DFT results

a-HfO2 slab with 6.7 surface OH per nm², reaction O-H* + MoO2Cl2 → O-MoO2Cl* + HCl at a full inhibitor layer of butylphosphonic acid (bound by BuPO3H2 + OH* → PC4H10O3* + H2O; 3.3 per nm²), lateral cell area 1.19 nm², under 10 Pa of gas
functional: transition-state theory on rev-vdW-DF2//r2SCAN+rVV10
remark: not checked against measurements; one patch of a glass that a learned potential made; with estimated vibrations
common logarithm of the net per-site reaction rate in s⁻¹ at 250 °C, competition from other reactions ignored: -4.7
common logarithm of the net per-site reaction rate in s⁻¹ at 400 °C, competition from other reactions ignored: -3.8
common logarithm of the net per-site reaction rate in s⁻¹ at 550 °C, competition from other reactions ignored: -3.2

disordered RuO2 adlayer on Ru(0001) with surface OH coverage of 3.8 per nm² (model of native RuOx on Ru), reaction O-[C3H9Si]* + Ru(EtCp)2 → O-Ru(EtCp)* + [C3H9Si]EtCp (Ru(EtCp)2 = bis(ethylcyclopentadienyl)ruthenium) at a full inhibitor layer of (dimethylamino)trimethylsilane (bound by SiMe3(NMe2) + H* → SiC3H9* + C2H7N; 2.5 per nm²), less one molecule per cell,, lateral cell area 1.57 nm², under 10 Pa of gas
functional: transition-state theory on rev-vdW-DF2//r2SCAN+rVV10
remark: not checked against measurements; a structure isn't fully relaxed; from a constrained structure, not a true saddle; its electronic state is in doubt; one patch of a glass that a learned potential made; other bonds change too; the final products' energy is unknown; with estimated vibrations
common logarithm of the net per-site reaction rate in s⁻¹ at 150 °C, competition from other reactions ignored: -36.5
common logarithm of the net per-site reaction rate in s⁻¹ at 250 °C, competition from other reactions ignored: -29.9
common logarithm of the net per-site reaction rate in s⁻¹ at 350 °C, competition from other reactions ignored: -25.4

pristine W(110), reaction MoOCl4 → MoOCl3* + Cl* at a full inhibitor layer of butanethiol (bound by BuSH → C4H9* + S* + ½ H2; 2.7 per nm²), lateral cell area 1.48 nm², under 10 Pa of gas
functional: transition-state theory on rev-vdW-DF2//r2SCAN+rVV10
remark: not checked against measurements; an unconfirmed saddle; the inhibitors move aside, over an unknown barrier; with estimated vibrations
common logarithm of the net per-site reaction rate in s⁻¹ at 250 °C, competition from other reactions ignored: 4.2
common logarithm of the net per-site reaction rate in s⁻¹ at 400 °C, competition from other reactions ignored: 4.1
common logarithm of the net per-site reaction rate in s⁻¹ at 550 °C, competition from other reactions ignored: 2.5

a-Si3N4 with 4.3 NH2/nm² and 4.3 NH/nm², reaction [C5H7O2]* + WF6 → F* + [C5H7O2]WF5 at a full inhibitor layer of acetylacetone (enol) (bound by Hacac + NH2* → C5H7O2* + NH3; 3.4 per nm²), lateral cell area 1.16 nm², under 10 Pa of gas
functional: transition-state theory on r2SCAN+rVV10
remark: not checked against measurements; a higher saddle may lie on the way; an unconfirmed saddle; its edge-sharing tetrahedra may be unusually reactive; one patch of a glass that a learned potential made; the slab has a lower form; with estimated vibrations
common logarithm of the net per-site reaction rate in s⁻¹ at 250 °C, competition from other reactions ignored: -24.7
common logarithm of the net per-site reaction rate in s⁻¹ at 400 °C, competition from other reactions ignored: -19.0
common logarithm of the net per-site reaction rate in s⁻¹ at 550 °C, competition from other reactions ignored: -15.3

clean TiN(100), reaction [C6H6N]* + SiH2I2 → I* + [C6H6N]SiH2I* at a full inhibitor layer of aniline (bound by aniline → C6H6N* + ½ H2; 4.5 per nm²), less one molecule per cell,, lateral cell area 1.78 nm², under 10 Pa of gas
functional: transition-state theory on r2SCAN+rVV10
remark: not checked against measurements; a product has no bond to the surface, and might desorb; other bonds change too; the product can fall back, so it assumes a further step that takes 1 s; with estimated vibrations
common logarithm of the net per-site reaction rate in s⁻¹ at 250 °C, competition from other reactions ignored: -9.3
common logarithm of the net per-site reaction rate in s⁻¹ at 400 °C, competition from other reactions ignored: -10.1
common logarithm of the net per-site reaction rate in s⁻¹ at 550 °C, competition from other reactions ignored: -10.6

pristine Mo(110), reaction Mo(NMe2)4 → Mo(NMe2)3* + NMe2* (Mo(NMe2)4 = tetrakis(dimethylamido)molybdenum), lateral cell area 1.12 nm², under 10 Pa of gas
functional: transition-state theory on optB88-vdW//r2SCAN+rVV10
remark: r2SCAN+rVV10 missed its lab check on sticking probabilities; a higher saddle may lie on the way; other bonds change too; the adsorbed molecule has a nearly broken bond
common logarithm of the net per-site reaction rate in s⁻¹ at 150 °C, competition from other reactions ignored: 4.2
common logarithm of the net per-site reaction rate in s⁻¹ at 250 °C, competition from other reactions ignored: 4.1
common logarithm of the net per-site reaction rate in s⁻¹ at 350 °C, competition from other reactions ignored: 4.1
common logarithm of the net per-site reaction rate in s⁻¹ at 450 °C, competition from other reactions ignored: 4.1

pristine Ru(0001), reaction HfCp(NMe2)3 → Hf(C5H5)(NMe2)2* + NMe2* (HfCp(NMe2)3 = (cyclopentadienyl)tris(dimethylamido)hafnium) at a full inhibitor layer of acetic acid (bound by AcOH → C2H3O2* + ½ H2; 7.6 per nm²), less one molecule per cell,, lateral cell area 1.57 nm², under 10 Pa of gas
functional: transition-state theory on optB88-vdW//r2SCAN+rVV10
remark: not checked against measurements; from a constrained structure, not a true saddle; the final products' energy is unknown; with estimated vibrations
common logarithm of the net per-site reaction rate in s⁻¹ at 150 °C, competition from other reactions ignored: -44.9
common logarithm of the net per-site reaction rate in s⁻¹ at 250 °C, competition from other reactions ignored: -37.7
common logarithm of the net per-site reaction rate in s⁻¹ at 350 °C, competition from other reactions ignored: -32.7

pristine Co(0001), reaction Mo(C6H6)2 → C12H11Mo* + H* (by C-H scission), lateral cell area 0.84 nm², under 10 Pa of gas
functional: transition-state theory on optB88-vdW//r2SCAN+rVV10
remark: r2SCAN+rVV10 missed its lab check on sticking probabilities; a higher saddle may lie on the way; a structure isn't fully relaxed; assumes that the H is carried off; crowded by its periodic images; the adsorbed molecule has a nearly broken bond
common logarithm of the net per-site reaction rate in s⁻¹ at 150 °C, competition from other reactions ignored: 2.2
common logarithm of the net per-site reaction rate in s⁻¹ at 250 °C, competition from other reactions ignored: 3.9
common logarithm of the net per-site reaction rate in s⁻¹ at 350 °C, competition from other reactions ignored: 4.1
common logarithm of the net per-site reaction rate in s⁻¹ at 450 °C, competition from other reactions ignored: 4.1

hydroxylated m-ZrO2(-111) with 4.5 × 10¹⁴ bridging OH/cm², reaction [C4H9S]* + HfCl4 → Cl* + [C4H9S]HfCl3 at a full inhibitor layer of butanethiol (bound by BuSH + OH* → C4H9S* + H2O; 3.0 per nm²), less one molecule per cell,, lateral cell area 1.33 nm², under 10 Pa of gas
functional: transition-state theory on r2SCAN+rVV10
remark: not checked against measurements; from a constrained structure, not a true saddle; the adsorbed product is only the whole precursor, with a bridging ligand; the products lie above the transition state; the top may be a constrained point on the way into the layer; with estimated vibrations
common logarithm of the net per-site reaction rate in s⁻¹ at 150 °C, competition from other reactions ignored: -18.5
common logarithm of the net per-site reaction rate in s⁻¹ at 250 °C, competition from other reactions ignored: -11.2
common logarithm of the net per-site reaction rate in s⁻¹ at 350 °C, competition from other reactions ignored: -6.2

a-Al2O3 slab with 7.2 surface OH per nm², reaction O-H* + Si(nPr)Cl3 → O-Si(nPr)Cl2* + HCl (Si(nPr)Cl3 = trichloro(propyl)silane), lateral cell area 1.11 nm², under 10 Pa of gas
functional: transition-state theory on r2SCAN+rVV10
remark: this method missed its lab check on sticking probabilities; includes a surface proton's move; one patch of a glass that a learned potential made; other bonds change too; the slab has a lower form
common logarithm of the net per-site reaction rate in s⁻¹ at 150 °C, competition from other reactions ignored: 4.3
common logarithm of the net per-site reaction rate in s⁻¹ at 250 °C, competition from other reactions ignored: 4.1
common logarithm of the net per-site reaction rate in s⁻¹ at 350 °C, competition from other reactions ignored: 3.5
common logarithm of the net per-site reaction rate in s⁻¹ at 450 °C, competition from other reactions ignored: 2.8

pristine Cu(111), reaction [C2H5S]* + Ru(EtCp)2 → EtCp* + [C2H5S]Ru(EtCp) (Ru(EtCp)2 = bis(ethylcyclopentadienyl)ruthenium) at a full inhibitor layer of ethanethiol (bound by EtSH → C2H5S* + ½ H2; 6.1 per nm²), less one molecule per cell,, lateral cell area 1.48 nm², under 10 Pa of gas
functional: transition-state theory on rev-vdW-DF2//r2SCAN+rVV10
remark: not checked against measurements; a lower path may exist; from a constrained structure, not a true saddle; with estimated vibrations
common logarithm of the net per-site reaction rate in s⁻¹ at 150 °C, competition from other reactions ignored: -41.5
common logarithm of the net per-site reaction rate in s⁻¹ at 250 °C, competition from other reactions ignored: -33.7
common logarithm of the net per-site reaction rate in s⁻¹ at 350 °C, competition from other reactions ignored: -28.3

a-Ta2O5 slab with 4.7 surface OH per nm², reaction HfCp(NMe2)3 → Hf(C5H5)(NMe2)2* + NMe2* (HfCp(NMe2)3 = (cyclopentadienyl)tris(dimethylamido)hafnium), lateral cell area 1.27 nm², under 10 Pa of gas
functional: transition-state theory on HSE06-D3(BJ)//r2SCAN+rVV10
remark: r2SCAN+rVV10 missed its lab check on sticking probabilities; one patch of a glass that a learned potential made; the product can fall back, so it assumes a further step that takes 1 s; the slab has a lower form; with estimated vibrations
common logarithm of the net per-site reaction rate in s⁻¹ at 150 °C, competition from other reactions ignored: 1.1
common logarithm of the net per-site reaction rate in s⁻¹ at 250 °C, competition from other reactions ignored: 0.8
common logarithm of the net per-site reaction rate in s⁻¹ at 350 °C, competition from other reactions ignored: -1.5
common logarithm of the net per-site reaction rate in s⁻¹ at 450 °C, competition from other reactions ignored: -3.8

dehydrated a-SiO2 (1.4 free OH nm⁻², strained and exposed Si), reaction HfCl4 → HfCl3* + Cl* at a full inhibitor layer of butanethiol (bound by BuSH → C4H9S* + H*; 0.7 per nm²), lateral cell area 1.45 nm², under 10 Pa of gas
functional: transition-state theory on HSE06-D3(BJ)//r2SCAN+rVV10
remark: not checked against measurements; from a constrained structure, not a true saddle; one patch of a glass that a learned potential made; the product can fall back, so it assumes a further step that takes 1 s; the slab has a lower form; with estimated vibrations
common logarithm of the net per-site reaction rate in s⁻¹ at 150 °C, competition from other reactions ignored: 1.7
common logarithm of the net per-site reaction rate in s⁻¹ at 250 °C, competition from other reactions ignored: -0.8
common logarithm of the net per-site reaction rate in s⁻¹ at 350 °C, competition from other reactions ignored: -2.7

amorphous InGaZnO4 with 6.9 OH per nm², reaction aniline → NHPh* + H* (by N-H scission), 1.16 nm² cell, gas at 10 Pa
functional: transition-state theory on ωB97M-V//r2SCAN+rVV10
remark: r2SCAN+rVV10 missed its lab check on sticking probabilities; one patch of a glass that a learned potential made; the product can fall back, so it assumes a further step that takes 1 s; the slab has a lower form; with estimated vibrations
common logarithm of the net per-site reaction rate in s⁻¹ at 150 °C, competition from other reactions ignored: 1.5
common logarithm of the net per-site reaction rate in s⁻¹ at 250 °C, competition from other reactions ignored: -1.3
common logarithm of the net per-site reaction rate in s⁻¹ at 350 °C, competition from other reactions ignored: -3.3
common logarithm of the net per-site reaction rate in s⁻¹ at 450 °C, competition from other reactions ignored: -4.8

bare C54-TiSi2(001), reaction MoCl5 → MoCl4* + Cl* at a full inhibitor layer of acetic acid (bound by AcOH → C2H3O2* + H*; 3.2 per nm²), less one molecule per cell,, 1.57 nm² cell, gas at 10 Pa
functional: transition-state theory on optB88-vdW//r2SCAN+rVV10
remark: not checked against measurements; the slab has a lower form; with estimated vibrations
common logarithm of the net per-site reaction rate in s⁻¹ at 250 °C, competition from other reactions ignored: 4.1
common logarithm of the net per-site reaction rate in s⁻¹ at 400 °C, competition from other reactions ignored: 4.1
common logarithm of the net per-site reaction rate in s⁻¹ at 550 °C, competition from other reactions ignored: 4.0

a-TiO2 slab with 4.1 surface OH per nm², reaction pyridine → C5H5N(H)* (in which the surface's O-H bond parts, with what it took from the surface in brackets), lateral cell area 1.46 nm², under 10 Pa of gas
functional: transition-state theory on optB88-vdW//r2SCAN+rVV10
remark: r2SCAN+rVV10 missed its lab check on sticking probabilities; no saddle was found; one patch of a glass that a learned potential made; the product can fall back, so it assumes a further step that takes 1 s
common logarithm of the net per-site reaction rate in s⁻¹ at 150 °C, competition from other reactions ignored: 4.3
common logarithm of the net per-site reaction rate in s⁻¹ at 250 °C, competition from other reactions ignored: 1.5
common logarithm of the net per-site reaction rate in s⁻¹ at 350 °C, competition from other reactions ignored: -0.8
common logarithm of the net per-site reaction rate in s⁻¹ at 450 °C, competition from other reactions ignored: -2.4